| Formula | System | Theory | Remark | Result |
|---|---|---|---|---|
| gaseous IrCl | name: iridium monochloride | ωB97M-V//ωB97X-D3(BJ) | not checked against measurements; includes a large, rough spin-orbit shift; a ground state's spin is unsure | adiabatic electron affinity 1.75 eV; vertical electron detachment energy of the anion 1.93 eV |
| gaseous ScClBr | name: bromochloroscandium | ωB97M-V//ωB97X-D3(BJ) | not checked against measurements | adiabatic electron affinity 1.60 eV |
| gaseous Zn(NMe2)2 | name: bis(dimethylamido)zinc | B2GP-PLYP-D3(BJ)//ωB97X-D3(BJ) | not checked against measurements; the ion is at best metastable | adiabatic electron affinity -0.06 eV; vertical electron detachment energy of the anion 1.01 eV |
| gaseous GaMe3(AsH3) | name: (arsine)trimethylgallium | B2GP-PLYP-D3(BJ)//ωB97X-D3(BJ) | not checked against measurements; the ion is at best metastable; a dipole-bound anion wouldn't show in this basis | adiabatic electron affinity -0.07 eV |
| gaseous AsH2(CF3) | name: (trifluoromethyl)arsine | B2GP-PLYP-D3(BJ)//ωB97X-D3(BJ) | not checked against measurements; the ion is at best metastable | adiabatic electron affinity -0.29 eV; vertical electron detachment energy of the anion 1.27 eV |
| gaseous SiH3(OAc) | name: (acetato)silane | B2GP-PLYP-D3(BJ)//ωB97X-D3(BJ) | not checked against measurements; the ion is at best metastable | adiabatic electron affinity -0.65 eV; vertical electron detachment energy of the anion 1.35 eV |
| gaseous NiF(acac) | name: (acetylacetonato)fluoronickel | ωB97M-V//ωB97X-D3(BJ) | not checked against measurements | adiabatic electron affinity 1.39 eV; vertical electron detachment energy of the anion 1.71 eV |
| gaseous CoCp(CO)(N2) | name: carbonyl(cyclopentadienyl)(dinitrogen)cobalt | B2GP-PLYP-D3(BJ)//ωB97X-D3(BJ) | not checked against measurements; the double hybrid and the other functionals disagree; a ground state's spin is unsure; the ion is at best metastable | adiabatic electron affinity -1.29 eV |
| gaseous Hf(NEtMe)4 | name: tetrakis(ethylmethylamido)hafnium (TEMAH) | ωB97M-V//ωB97X-D3(BJ) | not checked against measurements; more diffuse functions might bind the anion more; the ion is at best metastable | adiabatic electron affinity -0.73 eV; vertical electron detachment energy of the anion 0.20 eV |
| gaseous In(MeCp) | name: (methylcyclopentadienyl)indium | r2SCAN-D4//ωB97X-D3(BJ) | not checked against measurements; more diffuse functions might bind the anion more; the ion is at best metastable | adiabatic electron affinity -0.10 eV; vertical electron detachment energy of the anion 0.23 eV |
| gaseous CH3C(CH)CH3 | - | ωB97M-V//ωB97X-D3(BJ) | not checked against measurements | adiabatic electron affinity 0.76 eV |
| gaseous AlCl | name: aluminium monochloride | B2GP-PLYP-D3(BJ)//ωB97X-D3(BJ) | not checked against measurements; more diffuse functions might bind the anion more | adiabatic electron affinity 0.09 eV; vertical electron detachment energy of the anion 0.17 eV |